Computed values

Calculations on a vacancy of O in theta-Al2O3 (space group C2/m) (charge -1, spin 1/2, on the O site with 3 Al at a mean 1.79 Å, about Cs symmetry, nucleus: O with 3 Al at 1.81 to 1.86 Å, 4.18 Å from the atom with the most spin, mean of 2 alike) with PBEsol on HSE06 geometries yield a ¹⁷O isotropic hyperfine coupling constant of -17.9 MHz, an A$_{dip}$(¹⁷O) (A∥ = A$_{iso}$ + 2A_dip) of -3.20 MHz, a ¹⁷O quadrupole coupling constant of 2.35 MHz and a net unpaired spin inside the atomic Voronoi polyhedron of 0.025 electrons.
With DD-PBE0 on HSE06 geometries, we obtain for interstitial Co in monoclinic HfO2 (space group P21/c) (charge 0, spin 1/2, about C1 symmetry, nucleus: O with 1 Co at 2.16 Å and 4 Hf at 2.18 to 2.29 Å, 2.16 Å from the atom with the most spin) a ¹⁷O isotropic hyperfine coupling constant of -36.3 MHz, an A$_{dip}$(¹⁷O) (A∥ = A$_{iso}$ + 2A_dip) of -6.71 MHz, a ¹⁷O quadrupole coupling constant of -1.34 MHz and a net unpaired spin inside the atomic Voronoi polyhedron of 0.029 electrons.
With DFT-HSE06, we obtain for the complex formed by a hydrogen interstitial and a vacant silicon site ($\mathrm{H_{i}}$–$\mathrm{Va_{Si}}$) in alpha-quartz silicon dioxide (charge +1, spin 1, about C1 symmetry, nucleus: O with 1 O at 1.21 Å, part of the defect, 1.21 Å from the atom with the most spin) a ¹⁷O isotropic hyperfine coupling constant of -35.1 MHz, an A$_{dip}$(¹⁷O) (A∥ = A$_{iso}$ + 2A_dip) of 44.9 MHz, a ¹⁷O quadrupole coupling constant of -8.69 MHz, an electric field gradient asymmetry parameter of 0.02, a net unpaired spin inside the atomic Voronoi polyhedron of 0.960 electrons and a N$_{s}$↑ − N$_{s}$↓ in the atom's PAW sphere of 0.014 electrons.
With PBEsol on HSE06 geometries, we obtain for a vacant zinc site ($\mathrm{Va_{Zn}}$) in B4 zinc(II) oxide (charge 0, spin 1, about Cs symmetry, nucleus: O with 4 Zn at 1.96 to 1.98 Å, 3.02 Å from the atom with the most spin, mean of 2 alike) a ¹⁷O isotropic hyperfine coupling constant of -0.39 MHz, an A$_{dip}$(¹⁷O) (A∥ = A$_{iso}$ + 2A_dip) of -2.87 MHz, a ¹⁷O quadrupole coupling constant of -0.49 MHz and a net unpaired spin inside the atomic Voronoi polyhedron of 0.037 electrons.
With PBEsol on HSE06 geometries, we obtain for a substitutional germanium impurity at the zirconium site ($\mathrm{Ge_{Zr}}$) in baddeleyite (zirconium dioxide) (charge -1, spin 1/2, about C1 symmetry, nucleus: O with 1 Ge at 1.84 Å and 2 Zr at 2.07 to 2.17 Å, 1.84 Å from the atom with the most spin) (remark: this charge is never the stable one) a ¹⁷O isotropic hyperfine coupling constant of -42.8 MHz, an A$_{dip}$(¹⁷O) (A∥ = A$_{iso}$ + 2A_dip) of -12.7 MHz, a ¹⁷O quadrupole coupling constant of -3.60 MHz and a net unpaired spin inside the atomic Voronoi polyhedron of 0.078 electrons.
Calculations on N on O's site next to N on O's site in beta-Ga2O3 (space group C2/m) (charge -1, spin 1/2, on the O site with 3 Ga at a mean 1.87 Å and the O site with 3 Ga at a mean 1.87 Å, about C2h symmetry, nucleus: O with 3 Ga at 1.84 to 1.95 Å, 3.15 Å from the atom with the most spin, mean of 2 alike) with DD-PBE0 on HSE06 geometries (remark: this charge is never the stable one) yield a ¹⁷O isotropic hyperfine coupling constant of -1.66 MHz, an A$_{dip}$(¹⁷O) (A∥ = A$_{iso}$ + 2A_dip) of -1.51 MHz, a ¹⁷O quadrupole coupling constant of 6.60 MHz and a net unpaired spin inside the atomic Voronoi polyhedron of 0.009 electrons.
With DFT-HSE06, we obtain for a substitutional sodium impurity at the indium site ($\mathrm{Na_{In}}$) in bixbyite indium(III) oxide (charge -1, spin 1/2, on the In site with 6 O at a mean 2.18 Å, about C1 symmetry, nucleus: O with 4 In at 2.17 to 2.24 Å, 2.68 Å from the atom with the most spin) (remark: this charge is never the stable one) a ¹⁷O isotropic hyperfine coupling constant of -5.97 MHz, an A$_{dip}$(¹⁷O) (A∥ = A$_{iso}$ + 2A_dip) of -11.9 MHz, a ¹⁷O quadrupole coupling constant of -1.96 MHz, an electric field gradient asymmetry parameter of 0.60, a net unpaired spin inside the atomic Voronoi polyhedron of 0.066 electrons and a N$_{s}$↑ − N$_{s}$↓ in the atom's PAW sphere of 0.001 electrons.
With DD-PBE0 on HSE06 geometries, we obtain for a hydrogen interstitial ($\mathrm{H_{i}}$) in monoclinic ordered Hf$_{0.5}$Zr$_{0.5}$O$_{2}$ (space group Pc, No. 7) (polar orthorhombic phase, Hf and Zr in alternate (001) planes, charge 0, spin 1/2, about C1 symmetry, nucleus: O with 1 H at 1.01 Å, 2 Hf at 2.14 to 2.31 Å and 1 Zr at 2.27 Å, 3.39 Å from the atom with the most spin) (remark: this charge is never the stable one) a ¹⁷O isotropic hyperfine coupling constant of -83.6 MHz, an A$_{dip}$(¹⁷O) (A∥ = A$_{iso}$ + 2A_dip) of -10.8 MHz, a ¹⁷O quadrupole coupling constant of -5.82 MHz and a net unpaired spin inside the atomic Voronoi polyhedron of 0.067 electrons.
With DFT-HSE06, we obtain for a substitutional manganese impurity at the gallium site ($\mathrm{Mn_{Ga}}$) in monoclinic IGZO (InGaZnO$_{4}$) (space group P2/m, No. 10) (Ga and Zn ordered in rows, charge +1, spin 3/2, about Cs symmetry, nucleus: O with 1 Mn at 1.85 Å, 1 Ga at 1.90 Å and 1 Zn at 2.07 Å, 1.85 Å from the atom with the most spin, mean of 2 alike) a ¹⁷O isotropic hyperfine coupling constant of -10.6 MHz, an A$_{dip}$(¹⁷O) (A∥ = A$_{iso}$ + 2A_dip) of 4.57 MHz, a ¹⁷O quadrupole coupling constant of 5.81 MHz, an electric field gradient asymmetry parameter of 0.21, a net unpaired spin inside the atomic Voronoi polyhedron of 0.037 electrons and a N$_{s}$↑ − N$_{s}$↓ in the atom's PAW sphere of 0.003 electrons.